Formula; Symmetry; Case; Theory; Remark; net spin magnetisation per cell [μB]; Maximum local spin moment [μB]
Rb₂HgO₂; I4/mmm; mercury-site lithium (LiHg), on 1 of 9 sublattice sites; GGA-PBEsol; -; 1; 0.339
In2SnTe; I-42d; Cd substituting for In, 1 in 16; DFT-LDA; doubtful: the moment doesn't fit the electron count, so bands are partly filled on this k-mesh; 0.572; 0.105
BaOsF₆; R-3m; barium-site potassium (KBa), on 1 of 4 sublattice sites; r2SCAN+D3(BJ)-ATM; -; 9; 1.330
orthorhombic BeSiN₂; Pna2₁; silicon-site silver (AgSi), on 1 of 8 sublattice sites; GGA-PBEsol; doubtful: the cell isn't fully relaxed; 3; 0.536
CsLaPbF6; P3; neutral La interstitial, 27-atom cell; r2SCAN+rVV10; doubtful; 0.333; 0.060
MgS; P4₂/mnm; sulfur-site phosphorus (PS), on 1 of 16 sublattice sites; r2SCAN meta-GGA; -; 0.998; 0.333
Cr₃AgO₈; P-1; chromium-site manganese (MnCr) (6-fold site), on 1 of 9 sublattice sites; GGA-PBEsol; doubtful: it relaxed to a cell whose proportions differ from the given one's by over 8%; 9.722; 2.822
Cu₂HfSe₃; P2₁/m; neutral antisite copper on the hafnium sublattice (CuHf), 24 atoms per supercell; r2SCAN+D3(BJ)-ATM; doubtful: the moment doesn't fit the electron count, so bands are partly filled on this k-mesh; 0.561; 0.047